Simulation summary

Within r²SCAN+rVV10, the (11-20) surface of ScRu2 [P63/mmc] is found to have a surface energy of 2.68 J/m2.